[r²SCAN] ZnGa2O4 (space group Imma): m*_DOS,e = 0.26 m_e, m*e along the lightest axis = 0.25 m_e, maximum directional electron effective mass = 0.27 m_e, energy separation to the next conduction band at the CBM = 2.81 eV, density of states effective mass of holes mdh = 7.23 m_e, minimum eigenvalue of the hole effective-mass tensor = 0.84 m_e
[r²SCAN] MgGa2SiN4 (space group Pmn21): m*_DOS,e = 0.28 m_e, m*e along the lightest axis = 0.27 m_e, maximum directional electron effective mass = 0.29 m_e, energy separation to the next conduction band at the CBM = 2.14 eV, density of states effective mass of holes mdh = 1.24 m_e, minimum eigenvalue of the hole effective-mass tensor = 0.96 m_e
[r2SCAN+rVV10] GeSbAsSe4 (space group R3m): m*_DOS,e = 0.95 m_e, m*e along the lightest axis = 0.20 m_e, maximum directional electron effective mass = 0.56 m_e, energy separation to the next conduction band at the CBM = 0.50 eV, density of states effective mass of holes mdh = 0.44 m_e, minimum eigenvalue of the hole effective-mass tensor = 0.28 m_e
[r²SCAN] inverse spinel Mg2O4Sn (space group Imma): m*_DOS,e = 0.33 m_e, m*e along the lightest axis = 0.32 m_e, maximum directional electron effective mass = 0.36 m_e, energy separation to the next conduction band at the CBM = 2.44 eV, density of states effective mass of holes mdh = 16.23 m_e, minimum eigenvalue of the hole effective-mass tensor = 1.08 m_e